bare buckled-dimer Ge(100)-p(2×2) + O (3.1 nm⁻²), recoil ejection of Ge from the surface, kick along the outward normal to the Ge atom, which has 1 Ge-Ge and 3 Ge-O bonds to the surface and is outermost, 1.28 nm² cell at 0 K by r²SCAN molecular dynamics (remark: not checked against measurements; may be off, as the trajectory didn't conserve energy well) → outward translational energy of desorbed GeO (estimated, 4.322 eV recoil) 0.01 eV